First-principles data

NaHgBi in F-43m; r2SCAN; energy above competing phases: -13 meV/atom; states at Fermi level: 0.13 per eV per atom
NaPd3H4 (sodium palladium hydride) in P-43m; r2SCAN; volume: 10.0 Å³/atom
Cu2ZnSiS4 in Pmn21, temperature: 300, bands: hse06, carriers: holes, doping: 19; strained cells' stresses (r²SCAN); longitudinal modulus, as AMSET was given it: 138 GPa
ThTiGe3 in P63/mmc; r2SCAN; density: 8.35 g/cm³; energy above competing phases: -16 meV/atom; cohesive energy: 5.14 eV/atom; states at Fermi level: 0.53 per eV per atom